Calculated properties

DD-PBE0 predicts that silver phosphate (space group P3̄m1) (+1% strain along [112̄0], no Poisson relaxation) has a calculated smallest direct gap of 3.094 eV.

DFT-LDA gives GaIn₂P₃ (space group I4̄m2) (at 8 GPa) a calculated band gap of 1.20 eV.

r²SCAN predicts that BaBr₆KRbSr (space group R3) has a density of 3.288 g/cm³, a mean distance to the nearest neighbour of 3.130 Å, a lattice constant a of 8.294 Å, a lattice constant c of 21.08 Å and a mean distance from the Br site to its 4 nearest neighbours of 3.275 Å.

r²SCAN gives Al2PBi (space group I-42d) a formation energy of -0.32 eV/atom.

PET-OMat-S (machine-learned potential) predicts that C₂Hf₃N₂Nb (space group P4/mmm) has an elastic constant C44 of 127.0 GPa, a Poisson's ratio (Hill average) of 0.239, a longitudinal speed of sound in a polycrystal of 6.294 km/s, a transverse speed of sound in a polycrystal of 3.685 km/s and an elastic Debye temperature of 533.5 K.

PET-OMat-S (machine-learned potential) predicts that GeSY₂ (space group R3̄m) has a formation energy of -1.49 eV/atom.

SCAN+rVV10 gives Cd₂MgSe₄Zn (space group R3m) a hole mass (harmonic mean over directions) of 0.334 m_e.

HSE predicts that FeSi-type AlPt (strained +2.25% in shear between [110] and [001]) has a lowest optical phonon at the zone centre (negative if imaginary) of 95.75 cm⁻¹.